First-principles data

HSE06 ΔSCF on r2SCAN geometries predicts that the As(Ga)-Cu(Ga) associate in zinc-blende gallium arsenide [F-43m, #216] (charge 0, atom: Cu with 4 As at 2.32 to 2.36 Å, part of the defect) (remark: such values missed their lab check, which had only other elements; one k-point can split like atoms by about 0.3 eV) has a Cu 2p binding energy minus that of copper substituting for gallium in charge state -2 of 0.69 eV.

PBEsol ΔSCF on r2SCAN geometries gives the Ca(Hf)-Cu(i) associate in monoclinic hafnium oxide [P21/c, #14] (charge -3, atom: Cu with 4 O at 1.97 to 2.42 Å, 4 Hf at 2.56 to 2.81 Å and 1 Ca at 2.58 Å, part of the defect) (remark: such values missed their lab check, which had only other elements) a Cu 2p binding energy minus that of copper substituting for hafnium in charge state -3 of 1.70 eV.